According to r²SCAN+rVV10, amorphous Si77Zr23 oxide (remark: a learned potential made the glass) has a ρ of 2.885 g cm⁻³, an elastic modulus (E) of 70.556 GPa, an average coordination number of the cations of 4.350, an average bond length of 1.746 Å and a formation energy of -3.097 eV per atom.
At the r²SCAN+rVV10 level, melt-quenched amorphous silicon zirconium oxide (Si0.78Zr0.22O2) (remark: a learned potential made the glass) shows a ρ of 2.85 g cm⁻³.
According to HSE06, the H_O defect in melt-quenched amorphous LaHfO (atomic ratio La:Hf:O = 18.2:18.2:63.6) (remark: this method missed its lab check; a learned potential made the glass; only 2 of 6 sites gave a value) has a SD of vertical charge transition level from E_VBM across defect sites (q: 0 → +1) of 0.09 eV and a SD of vertical charge transition level from E_VBM across defect sites (q: -1 → 0) of 0.96 eV.
At the r²SCAN+rVV10 level, melt-quenched amorphous Al-Hf-O-N (cation ratio Al:Hf = 56:44, N/(N+O) = 0.05) (remark: a learned potential made the glass; this method failed its lab check; its conductivities tend to be low) shows a kAF (T = 100 K) of 0.361 W/m-K, a kAF (T = 150 K) of 0.542 W/m-K, a kAF (T = 200 K) of 0.688 W/m-K, a kAF (T = 250 K) of 0.799 W/m-K, a kAF (T = 400 K) of 0.990 W/m-K and a kAF (T = 500 K) of 1.05 W/m-K.
According to r²SCAN+rVV10, melt-quenched amorphous HfZrAlOx (Hf:Zr:Al = 54:33:13) (remark: a learned potential made the glass; this method failed its lab check; its conductivities tend to be low) has a kAF (T = 100 K) of 0.409 W/m-K, a kAF (T = 150 K) of 0.586 W/m-K, a kAF (T = 200 K) of 0.722 W/m-K, a kAF (T = 250 K) of 0.821 W/m-K, a kAF (T = 400 K) of 0.983 W/m-K and a kAF (T = 500 K) of 1.03 W/m-K.
According to r²SCAN+rVV10, melt-quenched amorphous SiLaZrOx (Si:La:Zr = 50:39:11) (remark: a learned potential made the glass) has a high-frequency relative permittivity (ε∞) of 3.27 and a static dielectric constant of 13.7.
At the r²SCAN+rVV10 level, melt-quenched amorphous Ga–Ge–Te–Se (14 at.% Ga, 29 at.% Ge, 17 at.% Te and 40 at.% Se) (remark: a learned potential made the glass; this method failed its lab check; its conductivities tend to be low) shows a kAF (T = 100 K) of 0.162 W/m-K, a kAF (T = 150 K) of 0.174 W/m-K, a kAF (T = 200 K) of 0.178 W/m-K, a kAF (T = 250 K) of 0.181 W/m-K, a kAF (T = 400 K) of 0.183 W/m-K and a kAF (T = 500 K) of 0.184 W/m-K.
At the r²SCAN+rVV10 level, amorphous Si71H29 at 2.056 g/cm³ (remark: a learned potential made the glass) shows an elastic modulus (E) of 76.818 GPa, a CN_avg of 4.009, an average bond length of 2.336 Å, a formation energy of 0.204 eV per atom and a p of 2.227 GPa.
At the HSE06 level, the Cu_Ge defect in melt-quenched amorphous GeO (atomic ratio Ge:O = 33.3:66.7) (mean across sites) (remark: this method missed its lab check; a learned potential made the glass) shows an unrelaxed charge transition level from E_VBM, 0 → -1 in the 0 geometry of 4.17 eV, a 0 → -1 charge transition level below the conduction band bottom, atoms fixed in the relaxed structure of charge state 0 of 1.06 eV, an unrelaxed charge transition level from E_VBM, -1 → 0 in the -1 geometry of 0.88 eV, a -1 → 0 charge transition level below the conduction band bottom, atoms fixed in the relaxed structure of charge state -1 of 4.35 eV, an unrelaxed charge transition level from E_VBM, -1 → -2 in the -1 geometry of 5.16 eV and a -1 → -2 charge transition level below the conduction band bottom, atoms fixed in the relaxed structure of charge state -1 of 0.07 eV.
At the r²SCAN+rVV10 level, amorphous Bi64Ba36 oxide (remark: a learned potential made the glass) shows a high-frequency relative permittivity (ε∞) of 4.43 and a static dielectric constant of 18.8.
At the r²SCAN+rVV10 level, melt-quenched amorphous Si-Sr-O-N (cation ratio Si:Sr = 95:5, N/(N+O) = 0.48) (remark: a learned potential made the glass; this method failed its lab check; its conductivities tend to be low) shows a kAF (T = 100 K) of 0.410 W/m-K, a kAF (T = 150 K) of 0.637 W/m-K, a kAF (T = 200 K) of 0.810 W/m-K, a kAF (T = 250 K) of 0.941 W/m-K, a kAF (T = 400 K) of 1.18 W/m-K and a kAF (T = 500 K) of 1.26 W/m-K.
At the r²SCAN+rVV10 level, melt-quenched amorphous titanium scandium oxide (Sc/(Ti+Sc) = 0.12) (remark: a learned potential made the glass; this method failed its lab check; its conductivities tend to be low) shows a kAF (T = 600 K) of 1.44 W/m-K.